Simulation summary

crystal & symmetry & theory & result \\
\hline
C$_{10}$H$_{10}$Cd$_2$N$_4$O$_{10}$ & No. 14 & r2SCAN+rVV10 & Bader volume averaged over Cd sites 15.5 Å³; Bader volume averaged over C sites 7.3 Å³; Bader volume averaged over O sites 16.2 Å³; Bader volume averaged over N sites 13.1 Å³; Bader volume averaged over H sites 3.3 Å³ \\
Rh$_2$CrGa & No. 123 & DFT (r2SCAN) & Bader volume averaged over Rh sites 16.8 Å³; Bader volume averaged over Cr sites 9.9 Å³; Bader volume averaged over Ga sites 11.3 Å³ \\
BaAl4S7 & Pmn21 & DFT (r2SCAN) & Bader volume averaged over Ba sites 29.4 Å³; Bader volume averaged over Al sites 5.1 Å³; Bader volume averaged over S sites 32.3 Å³ \\
KUSi$_2$O$_7$ & No. 127 & r2SCAN+U & Bader volume averaged over K sites 20.7 Å³; Bader volume averaged over U sites 15.6 Å³; Bader volume averaged over Si sites 2.8 Å³; Bader volume averaged over O sites 18.0 Å³ \\
CsMgCl$_3$ & No. 194 & r2SCAN+rVV10 & Bader volume averaged over Cs sites 36.8 Å³; Bader volume averaged over Mg sites 5.3 Å³; Bader volume averaged over Cl sites 31.6 Å³ \\
CuCN$_2$ & No. 63 & DFT (r2SCAN) & Bader volume averaged over Cu sites 10.2 Å³; Bader volume averaged over C sites 6.3 Å³; Bader volume averaged over N sites 13.7 Å³ \\
AgRhF$_4$ & No. 14 & DFT (r2SCAN) & Bader volume averaged over Ag sites 19.2 Å³; Bader volume averaged over Rh sites 11.9 Å³; Bader volume averaged over F sites 11.9 Å³ \\
Tl$_2$Ni$_2$O$_5$ & No. 123 & r2SCAN+U & Bader volume averaged over Tl sites 17.6 Å³; Bader volume averaged over Ni sites 8.7 Å³; Bader volume averaged over O sites 11.3 Å³ \\
Sr2Pd4Bi3Sb & P-4m2 & r2SCAN+rVV10 & Bader volume averaged over Sr sites 20.4 Å³; Bader volume averaged over Pd sites 23.4 Å³; Bader volume averaged over Bi sites 28.3 Å³; Bader volume averaged over Sb sites 27.6 Å³ \\
Y$_6$AuSe$_2$S$_3$ & No. 12 & DFT (r2SCAN) & Bader volume averaged over Y sites 15.6 Å³; Bader volume averaged over Au sites 35.7 Å³; Bader volume averaged over Se sites 30.9 Å³; Bader volume averaged over S sites 28.0 Å³ \\
KMn4(PO4)3 & Pnma & r2SCAN+U & Bader volume averaged over K sites 19.7 Å³; Bader volume averaged over Mn sites 10.9 Å³; Bader volume averaged over P sites 2.8 Å³; Bader volume averaged over O sites 15.5 Å³ \\
Sc9GaAl2 & P4/mmm & DFT (r2SCAN) & Bader volume averaged over Sc sites 15.9 Å³; Bader volume averaged over Ga sites 35.1 Å³; Bader volume averaged over Al sites 36.6 Å³ \\
SrPd$_4$As$_3$ & No. 123 & DFT (r2SCAN) & Bader volume averaged over Sr sites 17.8 Å³; Bader volume averaged over Pd sites 18.6 Å³; Bader volume averaged over As sites 19.2 Å³ \\
RuRh$_2$IrGa$_4$ & No. 166 & DFT (r2SCAN) & Bader volume averaged over Ru sites 16.3 Å³; Bader volume averaged over Rh sites 15.9 Å³; Bader volume averaged over Ir sites 18.5 Å³; Bader volume averaged over Ga sites 10.4 Å³ \\
SmCoC$_2$ & No. 9 & DFT (r2SCAN) & Bader volume averaged over Sm sites 16.2 Å³; Bader volume averaged over Co sites 12.5 Å³; Bader volume averaged over C sites 10.6 Å³ \\
Ba$_5$Pd$_2$Bi & No. 140 & DFT (r2SCAN) & Bader volume averaged over Ba sites 33.8 Å³; Bader volume averaged over Pd sites 38.0 Å³; Bader volume averaged over Bi sites 59.4 Å³ \\
Ba$_2$Zn$_3$Ga$_4$Al & No. 115 & DFT (r2SCAN) & Bader volume averaged over Ba sites 26.0 Å³; Bader volume averaged over Zn sites 19.4 Å³; Bader volume averaged over Ga sites 23.5 Å³; Bader volume averaged over Al sites 15.7 Å³ \\
Ti6WIn & R-3m & DFT (r2SCAN) & Bader volume averaged over Ti sites 13.7 Å³; Bader volume averaged over W sites 30.4 Å³; Bader volume averaged over In sites 28.7 Å³ \\
Pd$_3$Ag$_2$Au & No. 11 & DFT (r2SCAN) & Bader volume averaged over Pd sites 16.0 Å³; Bader volume averaged over Ag sites 15.2 Å³; Bader volume averaged over Au sites 18.1 Å³ \\
Ti2NbTe & P4/mmm & DFT (r2SCAN) & Bader volume averaged over Ti sites 12.7 Å³; Bader volume averaged over Nb sites 21.2 Å³; Bader volume averaged over Te sites 26.3 Å³ \\
LiSr$_2$CuN$_2$ & No. 136 & DFT (r2SCAN) & Bader volume averaged over Li sites 4.0 Å³; Bader volume averaged over Sr sites 19.2 Å³; Bader volume averaged over Cu sites 22.3 Å³; Bader volume averaged over N sites 20.5 Å³ \\
CsRbSe$_5$ & No. 8 & r2SCAN+rVV10 & Bader volume averaged over Cs sites 36.1 Å³; Bader volume averaged over Rb sites 28.8 Å³; Bader volume averaged over Se sites 31.8 Å³ \\
Ti$_2$Fe$_{12}$P$_7$ & No. 174 & DFT (r2SCAN) & Bader volume averaged over Ti sites 10.0 Å³; Bader volume averaged over Fe sites 10.1 Å³; Bader volume averaged over P sites 14.1 Å³ \\
trigonal Ir2BiO6 & P-31m & DFT (r2SCAN) & Bader volume averaged over Bi sites 17.7 Å³; Bader volume averaged over Ir sites 12.0 Å³; Bader volume averaged over O sites 12.3 Å³ \\
C$_{10}$H$_8$BrNO$_3$ & No. 4 & r2SCAN+rVV10 & Bader volume averaged over C sites 9.7 Å³; Bader volume averaged over H sites 5.9 Å³; Bader volume averaged over O sites 15.8 Å³; Bader volume averaged over N sites 9.2 Å³; Bader volume averaged over Br sites 34.0 Å³ \\
MgRh$_2$Ge & No. 123 & DFT (r2SCAN) & Bader volume averaged over Mg sites 4.8 Å³; Bader volume averaged over Rh sites 18.5 Å³; Bader volume averaged over Ge sites 13.8 Å³ \\
C$_{18}$H$_{10}$Cl$_8$CuF$_4$N$_2$S$_2$ & No. 2 & r2SCAN+rVV10 & Bader volume averaged over N sites 12.1 Å³; Bader volume averaged over H sites 6.0 Å³; Bader volume averaged over Cu sites 12.6 Å³; Bader volume averaged over C sites 9.6 Å³; Bader volume averaged over S sites 24.0 Å³; Bader volume averaged over Cl sites 29.9 Å³ \\
Hf3NbV8 & R3m & DFT (r2SCAN) & Bader volume averaged over Hf sites 16.4 Å³; Bader volume averaged over Nb sites 18.7 Å³; Bader volume averaged over V sites 15.8 Å³ \\
La$_2$Ag$_4$Ga$_3$Sn & No. 115 & DFT (r2SCAN) & Bader volume averaged over La sites 23.8 Å³; Bader volume averaged over Ag sites 22.4 Å³; Bader volume averaged over Ga sites 19.2 Å³; Bader volume averaged over Sn sites 24.6 Å³ \\
C$_5$H$_3$N$_3$ & No. 19 & r2SCAN+rVV10 & Bader volume averaged over C sites 9.0 Å³; Bader volume averaged over H sites 6.2 Å³; Bader volume averaged over N sites 17.4 Å³ \\
Ta$_3$CSb & No. 63 & DFT (r2SCAN) & Bader volume averaged over Ta sites 15.0 Å³; Bader volume averaged over C sites 11.4 Å³; Bader volume averaged over Sb sites 24.6 Å³ \\
KPrP$_4$O$_{12}$ & No. 4 & DFT (r2SCAN) & Bader volume averaged over K sites 20.1 Å³; Bader volume averaged over Pr sites 16.7 Å³; Bader volume averaged over P sites 2.9 Å³; Bader volume averaged over O sites 16.7 Å³ \\